| crystal | space group | functional | result |
|---|---|---|---|
| C2H8INS | P21/c, no. 14 | r²SCAN+rVV10 | electron occupation of the 2p subshell per carbon atom 2.9; normalized first moment of the occupied C 2p projected density of states about the VBM -5.69 eV; electron occupation of the 1s subshell per hydrogen atom 0.6; normalized first moment of the occupied H 1s projected density of states about the VBM -6.54 eV; electron occupation of the 2p subshell per nitrogen atom 3.8; normalized first moment of the occupied N 2p projected density of states about the VBM -8.47 eV |
| Fe5Co3 | P2/m, no. 10 | r²SCAN | electron occupation of the 3d subshell per iron atom 6.7; centre of gravity of the occupied Fe 3d states with respect to the Fermi energy -2.97 eV; electron occupation of the 3d subshell per cobalt atom 7.8; centre of gravity of the occupied Co 3d states with respect to the Fermi energy -2.88 eV |
| RbPu2F7 | Cmmm, no. 65 | r²SCAN+U | electron occupation of the 2p subshell per fluorine atom 5.5; normalized first moment of the occupied F 2p projected density of states about the VBM -5.24 eV |
| YOF | Fddd, no. 70 | r²SCAN | electron occupation of the 4d subshell per yttrium atom 1.1; normalized first moment of the occupied Y 4d projected density of states about the VBM -2.27 eV; electron occupation of the 2p subshell per oxygen atom 5.0; normalized first moment of the occupied O 2p projected density of states about the VBM -1.06 eV; electron occupation of the 2p subshell per fluorine atom 5.6; normalized first moment of the occupied F 2p projected density of states about the VBM -3.27 eV |
| CrGa3 | P42/mnm, no. 136 | r²SCAN | electron occupation of the 3d subshell per chromium atom 5.5; normalized first moment of the occupied Cr 3d projected density of states about the VBM -1.52 eV; electron occupation of the 4s subshell per gallium atom 1.1; normalized first moment of the occupied Ga 4s projected density of states about the VBM -5.85 eV; electron occupation of the 4p subshell per gallium atom 1.9; normalized first moment of the occupied Ga 4p projected density of states about the VBM -3.47 eV |
| TaNi9Sb2 | P4/mmm, no. 123 | r²SCAN | electron occupation of the 5d subshell per tantalum atom 4.1; centre of gravity of the occupied Ta 5d states with respect to the Fermi energy -3.82 eV; electron occupation of the 3d subshell per nickel atom 8.9; centre of gravity of the occupied Ni 3d states with respect to the Fermi energy -2.26 eV; electron occupation of the 5s subshell per antimony atom 1.6; centre of gravity of the occupied Sb 5s states with respect to the Fermi energy -11.12 eV |
| YFeNi4 | P-6m2, no. 187 | r²SCAN | electron occupation of the 4d subshell per yttrium atom 2.3; centre of gravity of the occupied Y 4d states with respect to the Fermi energy -2.85 eV; electron occupation of the 3d subshell per iron atom 6.6; centre of gravity of the occupied Fe 3d states with respect to the Fermi energy -3.38 eV; electron occupation of the 3d subshell per nickel atom 8.8; centre of gravity of the occupied Ni 3d states with respect to the Fermi energy -2.11 eV |
| C10H10Cl4N6Zn | Cmc21, no. 36 | r²SCAN+rVV10 | electron occupation of the 3d subshell per zinc atom 10; normalized first moment of the occupied Zn 3d projected density of states about the VBM -4.56 eV; electron occupation of the 2p subshell per carbon atom 2.5; normalized first moment of the occupied C 2p projected density of states about the VBM -5.09 eV; electron occupation of the 2p subshell per nitrogen atom 3.3; normalized first moment of the occupied N 2p projected density of states about the VBM -5.17 eV |
| ZrTiAuN | Cmcm, no. 63 | r²SCAN | electron occupation of the 4d subshell per zirconium atom 2.9; centre of gravity of the occupied Zr 4d states with respect to the Fermi energy -2.86 eV; electron occupation of the 3d subshell per titanium atom 2.7; centre of gravity of the occupied Ti 3d states with respect to the Fermi energy -2.67 eV; electron occupation of the 5d subshell per gold atom 9.5; centre of gravity of the occupied Au 5d states with respect to the Fermi energy -5.13 eV |
| La2YPt2AgIn3 | Amm2, no. 38 | r²SCAN | electron occupation of the 5d subshell per platinum atom 9.0; centre of gravity of the occupied Pt 5d states with respect to the Fermi energy -3.25 eV; electron occupation of the 4d subshell per silver atom 9.7; centre of gravity of the occupied Ag 4d states with respect to the Fermi energy -5.49 eV; electron occupation of the 5s subshell per indium atom 1.2; centre of gravity of the occupied In 5s states with respect to the Fermi energy -5.65 eV |
| Ce3AsS5Cl2 | Cc, no. 9 | r²SCAN | electron occupation of the 5d subshell per cerium atom 1.6; electron occupation of the 4f subshell per cerium atom 1.2; normalized first moment of the occupied Ce 4f projected density of states about the VBM -0.30 eV; electron occupation of the 4s subshell per arsenic atom 1.7; normalized first moment of the occupied As 4s projected density of states about the VBM -11.46 eV; electron occupation of the 4p subshell per arsenic atom 2.7 |
| Pd3VS4 | P-43m, no. 215 | r²SCAN | electron occupation of the 4d subshell per palladium atom 9.0; centre of gravity of the occupied Pd 4d states with respect to the Fermi energy -3.10 eV; electron occupation of the 3d subshell per vanadium atom 4.0; centre of gravity of the occupied V 3d states with respect to the Fermi energy -2.89 eV; electron occupation of the 3p subshell per sulfur atom 4.4; centre of gravity of the occupied S 3p states with respect to the Fermi energy -4.35 eV |
| Ca3ZnGa3Ge2 | P-62m, no. 189 | r²SCAN | electron occupation of the 3d subshell per zinc atom 9.9; centre of gravity of the occupied Zn 3d states with respect to the Fermi energy -7.75 eV; electron occupation of the 4s subshell per gallium atom 1.4; centre of gravity of the occupied Ga 4s states with respect to the Fermi energy -6.28 eV; electron occupation of the 4p subshell per gallium atom 2.5; centre of gravity of the occupied Ga 4p states with respect to the Fermi energy -3.20 eV |
| K5TlF6 | C2/m, no. 12 | r²SCAN | electron occupation of the 2p subshell per fluorine atom 5.8; normalized first moment of the occupied F 2p projected density of states about the VBM -1.87 eV |
| HgAsP | P-1, no. 2 | r²SCAN+rVV10 | electron occupation of the 3p subshell per phosphorus atom 3.4; centre of gravity of the occupied P 3p states with respect to the Fermi energy -4.57 eV |
| cubic double perovskite La2CoFeO6 | - | r²SCAN+U | electron occupation of the 5d subshell per lanthanum atom 1.1; normalized first moment of the occupied La 5d projected density of states about the VBM -2.92 eV; electron occupation of the 4f subshell per lanthanum atom 0.2; normalized first moment of the occupied La 4f projected density of states about the VBM -1.91 eV; electron occupation of the 3d subshell per cobalt atom 7.1; normalized first moment of the occupied Co 3d projected density of states about the VBM -1.90 eV |
| CdAt3 | C2, no. 5 | r²SCAN+rVV10 | electron occupation of the 4d subshell per cadmium atom 10; normalized first moment of the occupied Cd 4d projected density of states about the VBM -8.28 eV; electron occupation of the 6p subshell per astatine atom 5.3; normalized first moment of the occupied At 6p projected density of states about the VBM -1.74 eV |
| Sr3In2Al | Pnma, no. 62 | r²SCAN | electron occupation of the 5s subshell per indium atom 1.5; centre of gravity of the occupied In 5s states with respect to the Fermi energy -5.14 eV; electron occupation of the 5p subshell per indium atom 3.0; centre of gravity of the occupied In 5p states with respect to the Fermi energy -1.17 eV; electron occupation of the 3p subshell per aluminum atom 2.6; centre of gravity of the occupied Al 3p states with respect to the Fermi energy -2.01 eV |
| RbEu(SeO4)2 | C2/m, no. 12 | r²SCAN | electron occupation of the 4p subshell per selenium atom 1.4; normalized first moment of the occupied Se 4p projected density of states about the VBM -5.29 eV; electron occupation of the 2p subshell per oxygen atom 4.8; normalized first moment of the occupied O 2p projected density of states about the VBM -2.15 eV |
| Ta6CoRh5 | Immm, no. 71 | r²SCAN | electron occupation of the 5d subshell per tantalum atom 3.9; centre of gravity of the occupied Ta 5d states with respect to the Fermi energy -2.67 eV; electron occupation of the 3d subshell per cobalt atom 7.8; centre of gravity of the occupied Co 3d states with respect to the Fermi energy -2.12 eV; electron occupation of the 4d subshell per rhodium atom 8.2; centre of gravity of the occupied Rh 4d states with respect to the Fermi energy -3.23 eV |
| Cs2In4O7 | P-31m, no. 162 | r²SCAN | electron occupation of the 5p subshell per cesium atom 5.9; normalized first moment of the occupied Cs 5p projected density of states about the VBM -6.92 eV; electron occupation of the 5s subshell per indium atom 0.6; normalized first moment of the occupied In 5s projected density of states about the VBM -4.16 eV; electron occupation of the 5p subshell per indium atom 0.8; normalized first moment of the occupied In 5p projected density of states about the VBM -2.40 eV |
| Bi4Ti3O12 | Aea2, no. 41 | r²SCAN | electron occupation of the 2p subshell per oxygen atom 4.9; normalized first moment of the occupied O 2p projected density of states about the VBM -2.47 eV |
| C12H15N3S | P-1, no. 2 | r²SCAN+rVV10 | electron occupation of the 2p subshell per carbon atom 2.8; normalized first moment of the occupied C 2p projected density of states about the VBM -4.97 eV; electron occupation of the 1s subshell per hydrogen atom 0.7; normalized first moment of the occupied H 1s projected density of states about the VBM -5.75 eV; electron occupation of the 2p subshell per nitrogen atom 3.5; normalized first moment of the occupied N 2p projected density of states about the VBM -5.63 eV |
| YTa7O19 | P-6c2 | r²SCAN | electron occupation of the 4d subshell per yttrium atom 1.0; normalized first moment of the occupied Y 4d projected density of states about the VBM -2.71 eV; electron occupation of the 5d subshell per tantalum atom 2.3; normalized first moment of the occupied Ta 5d projected density of states about the VBM -3.77 eV; electron occupation of the 2p subshell per oxygen atom 4.9; normalized first moment of the occupied O 2p projected density of states about the VBM -2.38 eV |